| Formula | Symmetry | Case | Functional | Remark | Result | experiment |
|---|---|---|---|---|---|---|
| IrCo2Ag | R-3m | (11-20) surface, 6.6 Å film | PET-OMat-S (machine-learned potential) | - | surface energy 1.76 J m⁻² | - |
| Zr4Ti4Zn4GaSi3 | I222, #23 | - | PET-MAD-S 1.6 (machine-learned potential) | - | arithmetic mean of the Voigt and Reuss shear moduli 53.95 GPa; aggregate Young's modulus Y (VRH) 140.1 GPa; highest zone-center phonon frequency of the computed cell 328.9 cm⁻¹; mixing energy relative to ZrTiZnGa and ZrTiZnSi in the I-4m2 structure -3.039 meV/atom; Poisson's ratio (Hill) 0.298; polycrystalline P-wave velocity 5.543 km/s | - |
| Y8CoIn3 | P63mc, #186 | - | PBE0 | doubtful | calculated widest gap in the density of states around EF 0.248 eV; calculated HOMO-LUMO gap 0.248 eV | - |
| Ag2GeS3(010) slab | Cc, #9 | 6.0 Å film | PBEsol | - | valence band maximum below the vacuum level 5.68 eV | - |
| NiCuAl2 | Fm-3m | (110) surface, 10.3 Å film | r²SCAN+rVV10 | - | E_vac − EF 4.80 eV | - |
| Al2BAs3(010) slab | Imm2, #44 | 17.1 Å film | HSE06 | - | mean NN distance 2.220 Å; film thickness (nucleus to nucleus) 15.29 Å; shortest interatomic contact 2.082 Å | - |
| Mg2Al2Se3Te2 | P-3m1, #164 | - | GAM | doubtful: it includes the strain energy of another functional's geometry | E_f -0.35 eV per atom | - |
| ordered Hf0.5Zr0.5N(11-20) slab | P-6m2, #187 | 7.9 Å film | optB88-vdW | doubtful: it includes the strain energy of another functional's geometry | surface energy 2.79 J m⁻² | - |
| Zr3TiN4 | I4/mmm | neutral H interstitial, 32-atom cell | HSEsol | - | electronic DOS in a window of about ±0.4 eV centered on the Fermi energy 0.314 states/eV per atom | - |
| Mg2Si(010) slab | Pnma, #62 | 4.2 Å film | HSE06 | - | calculated minimum direct energy gap 0.451 eV | bulk Mg2Si (fluorite, Fm-3m): smallest direct gap 2.1 eV (Γ15 to Γ1 transition, from optical spectra) |
| ordered SnS0.5Se0.5 | Pmc21, #26 | 2D sheet, 2 layers | HSE06@PBE | - | calculated minimum direct energy gap 1.728 eV | - |
| Ag3Cd2BiO6 | C2/m, #12 | - | PBEsol | - | elastic-constant Debye temperature TD 227.3 K | - |
| In2F3 | P-1, #2 | Cl_{F} (site 3 of 3), 1 in 18 | PBEsol0 | doubtful: it relaxed to a cell whose proportions differ from the given one's by over 8% | calculated widest gap in the density of states around EF 2.499 eV; calculated HOMO-LUMO gap 2.499 eV | - |
| Fe2PtNi | I4/mmm, #139 | - | PBEsol | - | elastic stiffness c12 199.3 GPa; elastic stiffness c13 170.5 GPa; elastic stiffness c33 347.0 GPa; elastic stiffness c44 129.0 GPa; maximum local spin moment 2.743 μ_B; Poisson's ratio (Hill) 0.304 | - |
| Cd3Zn4S4Se3 | R3m, #160 | O_{i}[0], 42-atom cell, from the pure elements | r2SCAN | - | formation energy E_f 0.33 eV | - |
| Ba2ZrFeO6 | I4/mmm, #139 | V_{Ba}[0], 30-atom cell | GAM | - | electronic DOS in a window of about ±0.4 eV centered on the Fermi energy 0.278 states/eV per atom; spin polarisation near the Fermi level 26.36 %; net spin magnetic moment per cell 10.02 μ_B; maximum local spin moment 3.049 μ_B | - |